tetragonal AgIn₃P₂Te₂ (space group P4̄m2) by PBEsol+D3(BJ) → V/N 28.1 Å3/atom
tetragonal WMoO₆ (space group P4/mmm) by r²SCAN → V/N 13.7 Å3/atom
orthorhombic Ag₂CuF₄ (space group Cmce), -0.5% equibiaxial strain in (001) by r²SCAN → V/N 15.4 Å3/atom
tetragonal Mn₂PdAuSb₂ (space group P4̄m2) by MACE-MPA-0 (machine-learned potential) → V/N 21.2 Å3/atom
tetragonal Ag₂CoSiTe₄ (space group I4̄2m), +2.4% equibiaxial strain in (001) by r²SCAN → V/N 29.8 Å3/atom
orthorhombic Al₄ZrTiO₁₀ (space group Amm2) by SevenNet-l3i5 (machine-learned potential) → V/N 11.0 Å3/atom
rhombohedral Zn₇S₅SeTe (space group R3m), [0001] axis strained uniaxially by +1.5% by GGA-PBEsol → V/N 21.0 Å3/atom
Hg2Mg3SSe4 (space group R3m) by PET-MAD-S 1.6 (machine-learned potential) → V/N 27.0 Å3/atom
orthorhombic FeCo₃Ni₄ (space group Immm), +0.8% equibiaxial strain in (100) by MACE-MPA-0 (machine-learned potential) → V/N 11.1 Å3/atom
MgLi2SnS4 (space group I-42m) by MACE-MPA-0 (machine-learned potential) → V/N 22.5 Å3/atom
tetragonal ZrHfCu (space group I4mm) by GGA-PBEsol → V/N 18.4 Å3/atom
cubic RuPt (space group Pm3̄m) by r²SCAN → V/N 14.8 Å3/atom
hexagonal Y₃PdNiCuSi₃ (space group P6̄) by CHGNet 0.3.0 (machine-learned potential) → V/N 18.0 Å3/atom
monoclinic Sr₂Ni₂SnSi₃ (space group Cm), [100] axis strained uniaxially by -0.75% by r²SCAN → V/N 19.7 Å3/atom
monoclinic Y₃Ga₃In₂N₈ (space group P2/m) by PET-OMAD-S+D3(BJ) (machine-learned potential) → V/N 12.1 Å3/atom
tetragonal LaTa₂Si₂C (space group P4/mmm) by r²SCAN → V/N 17.6 Å3/atom